single Sb adatom on uncoated InAs(110); transition-state theory on rev-vdW-DF2 with r2SCAN+rVV10's prefactor (remark: the same calculation in r2SCAN+rVV10 missed its lab check on barriers); hopping rate per path in the second easiest direction at 25 °C 4.9e-06 s⁻¹; hopping rate per path in the second easiest direction at 100 °C 0.018 s⁻¹; hopping rate per path in the second easiest direction at 250 °C 220 s⁻¹; hopping rate per path in the second easiest direction at 400 °C 39000 s⁻¹
bixbyite In2O3 (space group Ia-3, #206), N(O)–Ti(In) pair, charge +1, spin 1/2, on the In site with 6 O at a mean 2.19 Å, about C1 symmetry, nucleus: In with 5 O at 2.09 to 2.20 Å and 1 N at 2.50 Å, 2.5 Å from the atom with the most spin; hybrid DFT (HSE06) (remark: this charge is never the stable one); quadrupolar coupling constant CQ of ¹¹⁵In -105 MHz; quadrupolar asymmetry parameter ηQ 0.63; Voronoi spin population of the atom 0.009 electrons; l = 0 projected spin population in the atom's PAW sphere -0.007 electrons; atomic d spin population ρd (PAW sphere) 0.010 electrons
Ni2Si (space group Pnma, #62), P(i) defect, most stable site, P takes a site of Si and pushes that atom out, P next to 9 Ni, host Ni/Si displaced off the lattice sites, P taken from P2 gas; RPBE on rescaled r2SCAN geometries (remark: not checked against measurements; the lowest interstitial has a host atom off its site, which may take a high barrier to reach; in the undisturbed crystal it would dissolve less, bind to vacancies more strongly and perhaps move faster); solution energy E_sol excluding zero-point energy 2.43 eV; E_sol incl. r2SCAN ZPE 2.48 eV
gaseous Ta(NtBu)F2, name: (tert-butylimido)difluorotantalum; G0W0@ωB97X-D3(BJ)//ωB97X-D3(BJ) (remark: not checked against measurements); ionisation energy of occupied level 1, counted from the highest, degenerate levels grouped 8.4 eV; ionisation energy of occupied level 2, counted from the highest, degenerate levels grouped 9.5 eV; ionisation energy of occupied level 3, counted from the highest, degenerate levels grouped 9.9 eV; ionisation energy of occupied level 4, counted from the highest, degenerate levels grouped 12.3 eV; ionisation energy of occupied level 5, counted from the highest, degenerate levels grouped 12.6 eV; ionisation energy of occupied level 6, counted from the highest, degenerate levels grouped 13.2 eV